Simulation summary

| Crystal | Space group | Case | Theory | Remark | Result |
|---|---|---|---|---|---|
| Ti(CH3NCH2)(N(CH3)2) adsorbed on Si/Ti-terminated C54-TiSi2(131) (axes a < b < c) | - | - | RPBE//rev-vdW-DF2 | the same calculation in rev-vdW-DF2 missed its lab check | formation energy (against Ti(s), CH4(g), NH3(g) and H2(g)) 2.46 eV |
| β-silicon nitride | - | defect pair of a Mg dopant on a Si site and an O dopant on a N site, charge 0, spin 1/2, on the N site with 3 Si at a mean 1.74 Å, about C1 symmetry, nucleus: Si with 4 N at 1.72 to 1.74 Å, 1.74 Å from the atom with the most spin, the higher in isotropic coupling's size of 2 such | hybrid DFT (HSE06) | - | net spin on the atom (in its Voronoi cell) 0.002 electrons; net s spin on the atom (in its PAW sphere) -0.003 electrons; net p spin on the atom (in its PAW sphere) -0.007 electrons; net d spin on the atom (in its PAW sphere) 0.007 electrons |
| bare TiN(100) | - | surface Ti atom (bonded to 5 N, and to S of the adsorbate; 0.1 Å below the adsorbate-free surface's top heavy atom) beside intact adsorbed MeSH, coverage 0.86 per nm² | PBEsol ΔSCF on r2SCAN+rVV10 geometries | its lab check passed, but had no case like this; its calibration, in a metal, may not carry over | core-level Ti 2p3/2 binding energy (from the Fermi level, calibrated to one measured line) 454.80 eV |
| Σ11 (554)/(-1-18)[1-10] asymmetric tilt grain boundary in bcc Ta | - | - | RPBE | the same calculation in r2SCAN missed its lab check; may depend on the cell's size | grain boundary energy 1.385 J/m² |
| bare amorphous InGaZnO4 | - | surface Zn atom (bonded to 3 O, and to Cl of the adsorbate; 1.7 Å below the adsorbate-free surface's top heavy atom) beside reacted SiCl4 (split into Cl3Si (on O and Zn) and Cl (on Ga)), coverage 0.86 per nm² | PBEsol ΔSCF on r2SCAN+rVV10 geometries | its lab check passed, but had no case like this; one small patch, and a learned potential made the glass; other products may be lower | core-level Zn 2p3/2 binding-energy shift (relative to the substrate's own line) 0.47 eV |
| clean W(110) | - | reaction Mo(cht)(CO)3 → Mo(cht)(CO)2* + CO* (Mo(cht)(CO)3 = tricarbonyl(cycloheptatriene)molybdenum), 1.13 nm² cell, gas at 10 Pa | transition-state theory on optB88-vdW//r2SCAN+rVV10 | r2SCAN+rVV10 missed its lab check on sticking probabilities; the adsorbed molecule has a nearly broken bond; with estimated vibrations | log10 of the rate constant of the reaction from the adsorbed state in s⁻¹ (250 °C) 8.3 |
| bare wurtzite ZnO(10-10) | - | ordered monolayer of the thiol C10H5F17S (R-SH → RS* + H*, R = 1H,1H,2H,2H-perfluorodecyl, H* on a surface anion) | rev-vdW-DF2 | this kind of calculation missed its lab check | packing density with the lowest energy per molecule (out of 1.99, 2.39 and 2.98) 1.99 molecules/nm² |
| a shorted capacitor of polar (Pca21) ZrO2 (001) between V(110) electrodes | - | 8 cation planes thick, bcc V strained to fit the film, abrupt single-domain model, polarization counted from cubic fluorite | PBEsol with a finer k-mesh on r2SCAN+rVV10 geometries | the same calculation in HSE06 missed its lab check; a band edge is near the Fermi level in r2SCAN+rVV10, so carriers may spill into the film | electron barrier (interface that the polarization points away from) 0.73 eV; electron barrier (interface that the polarization points toward) 0.23 eV; hole barrier (interface that the polarization points away from) 3.12 eV; hole barrier (interface that the polarization points toward) 3.62 eV |
| molybdenum | Im-3m | unsupported Ø 1.18 nm nanowire with [111] axial orientation, made, 19 atoms per repeat | RPBE on rescaled r2SCAN geometries | this method missed its lab check on elements' work functions | work function 4.14 eV |
| an O vacancy with added F near the interface of SiO2 on the polar faces of GaN | - | 0.7 Å into the amorphous SiO2 from interface 1, the Ga face, (0001), of GaN against SiO2 | hybrid DFT (HSE06) | one site in one model; shallow levels aren't counted | stable charge with the Fermi level at the VBM of GaN 1 e; stable charge with the Fermi level at the CBM of GaN 0.00 e |
| ligand-exchange pathway from Rh(CH2CHCH2)(CO)2 + Zn(C2H5)2 to Rh(C2H5)(CO)2 + Zn(CH2CHCH2)(C2H5) in the gas phase | - | - | collision-limit rate theory on PW6B95-D3(BJ)//ωB97X-D3(BJ) | not checked against measurements; no saddle was found, and the real rate may be far lower; one step's saddle wasn't found in DFT | log10 of an upper bound on the rate constant in cm³ molecule⁻¹ s⁻¹ (100 °C, high-pressure limit) -21.9; log10 of an upper bound on the rate constant in cm³ molecule⁻¹ s⁻¹ (200 °C, high-pressure limit) -19.1; log10 of an upper bound on the rate constant in cm³ molecule⁻¹ s⁻¹ (300 °C, high-pressure limit) -17.3; log10 of an upper bound on the rate constant in cm³ molecule⁻¹ s⁻¹ (400 °C, high-pressure limit) -16.0 |
| TiCl4 adsorbed on the bare (110) facet of Nb | - | coverage 0.81 per nm², intact | rev-vdW-DF2 | - | shortest bond from adsorbate Ti to surface Nb 2.61 Å |
| CaF2 | Fm-3m | interstitial H, charge +1, atom: F with 1 H at 1.13 Å, 1 F at 2.26 Å and 4 Ca at 2.51 to 2.55 Å, 1.1 Å from the defect | r2SCAN ΔSCF | such values missed their lab check, which had only other elements | core-level F 1s binding-energy shift (relative to the perfect crystal) 2.81 eV; initial-state part of the F 1s shift (relative to the perfect crystal) 2.58 eV; final-state (screening) part of the F 1s shift (relative to the perfect crystal) 0.23 eV |
| amorphous Ta2O5 with 4.7 OH per nm² | - | reaction O-H* + Ru(EtCp)2 → O-Ru(EtCp)* + EtCpH (Ru(EtCp)2 = bis(ethylcyclopentadienyl)ruthenium) at a full inhibitor layer of trimethoxy(propyl)silane (bound by Si(nPr)(OMe)3 + H* → SiC5H13O2* + CH4O; 1.6 per nm²), 1.27 nm² cell | HSE06-D3(BJ)//r2SCAN+rVV10 | not checked against measurements; one patch of a glass that a learned potential made; the slab has a lower form | reaction energy (from the separated reactants to the adsorbed products) 0.91 eV |
| H3PO4-mediated Si–N bond cleavage in the Si(OH)3-NH2 cluster model of SiN_x in water | - | 1 further explicit water, etchant at 1 mol/L, associative path | DLPNO-CCSD(T)/CBS//B3LYP-D4 plus ωB97M-V/SMD solvation | this method missed its lab check | Gibbs energy of the reactant complex relative to the separated reactants (25 °C) -13.2 kJ/mol; Gibbs energy of the first transition state relative to the separated reactants (Si-O forms, 25 °C) -2.1 kJ/mol; Gibbs energy of the intermediate relative to the separated reactants (adduct, 25 °C) -40.8 kJ/mol; Gibbs energy of the second transition state relative to the separated reactants (Si-N breaks and H transfer, 25 °C) -14.3 kJ/mol; Gibbs energy of the product complex relative to the separated reactants (25 °C) -77.3 kJ/mol |
| aqueous reaction H2SO4 + In(OH)2(OIn(OH)2(H2O))(H2O) → S(O)2(OH)(OIn(OH)2(H2O)) + In(OH)3(H2O) | - | undissociated molecules at 1 mol/L in pure water, no explicit solvent | LC-ωPBE-D3(BJ)/SMD//B3LYP-D4 | checked against only a few measurements | Gibbs energy of reaction at 25 °C -56.5 kJ/mol |